Simulation summary

According to PBEsol, harmonic, TmPtZn₄ (P6₃/mmc) has a lowest optical phonon at Γ (negative if imaginary) by PBEsol of 48 cm⁻¹, a highest phonon at Γ without the LO shift by PBEsol of 289 cm⁻¹, a lowest phonon among the waves that double the cell (negative if imaginary) by PBEsol of 37 cm⁻¹, a most imaginary phonon (negative, or 0 if there is none) by PBEsol of 0 cm⁻¹, a top of the phonon spectrum by PBEsol of 289 cm⁻¹ and a mean phonon frequency by PBEsol of 130 cm⁻¹.